First-principles data

TASK run on O vacancy near the interface of orthorhombic Hf0.5Zr0.5O2(100) on amorphous SiO2, 5.7 Å into the orthorhombic Hf0.5Zr0.5O2 from interface 2, at a site bonded to 2 Hf + 1 Zr (remark: one site in one model; a nearby site is lower; a lower state of another sort isn't counted; the same calculation in HSE06 missed its lab check) finished: Hubbard U of the defect level, U_eff, with q = 0 as the middle charge state = 1.04 eV
r2SCAN+rVV10 on rev-vdW-DF2 geometries run on bare (0001)-oriented cobalt surface, ordered monolayer of the amine C12H27N (R-NH2 → RNH2*, R = dodecyl), 5.44 molecules per nm², 2 per cell (remark: not checked against measurements; uncertain by about 0.2 μB) finished: coating-induced spin moment change of the ferromagnetic slab = 0.0 μB per molecule